Calculated properties

When the (010) orthorhombic Al3 As2 Sb1 surface (Imm2, No. 44) (6.3 Å thick film) is calculated with PET-OMAD-S (machine-learned potential), the surface energy is 0.79 J/m².
We ran MACE-MPA-0+D3(BJ) (machine-learned potential) on the (11-20) wurtzite AlP surface (5.8 Å thick film) and found that its surface energy is 1.03 J/m².
When the (010) monoclinic Be3 Mg1 O4 surface (Cm, No. 8) (7.1 Å thick film) is calculated with PBEsol+D3(BJ) (remark: doubtful: it includes the strain energy of another functional's geometry), the surface energy is 1.69 J/m².
When the (100) orthorhombic Hf1 N1 Zr1 surface (Pmn2$_{1}$, No. 31) (8.2 Å thick film) is calculated with PET-OMat-S (machine-learned potential), the surface energy is 2.10 J/m².
When the (100) surface of orthorhombic PtSi (Pnma) (11.3 Å film) is calculated with PBE, the surface energy is 1.45 J/m².
When the (110) surface of ZrTiO4 (C2/m) (3.7 Å film) is calculated with PBEsol, the surface energy is 0.67 J/m².
When the (11-20) trigonal Pt1 Se1 Te1 surface (P3m1, No. 156) (5.9 Å thick film) is calculated with optB88-vdW, the surface energy is 0.90 J/m².
We ran TPSS on the (110) surface of NbN (I41md) (6.2 Å film) (remark: doubtful: it includes the strain energy of another functional's geometry) and found that its surface energy is 2.96 J/m².
We ran optB88-vdW on the (100) orthorhombic Ge1 Ni2 Si1 Ti2 surface (Pmn2$_{1}$, No. 31) (7.3 Å thick film) (remark: doubtful: it includes the strain energy of another functional's geometry) and found that its surface energy is 2.51 J/m².
We ran LAK on the (11-20) surface of Al2AsP (P3m1) (5.9 Å film) (remark: doubtful: it includes the strain energy of another functional's geometry) and found that its surface energy is 0.94 J/m².
When the (11-20) surface of In4GaP5 (R3m) (8.3 Å film) is calculated with SevenNet-0+D3(BJ) (machine-learned potential), the surface energy is 0.75 J/m².
We ran LDA on the (10-10) rhombohedral C2 Ta1 V1 surface (R-3m, No. 166) (5.3 Å thick film) (remark: doubtful: it includes the strain energy of another functional's geometry) and found that its surface energy is 3.97 J/m².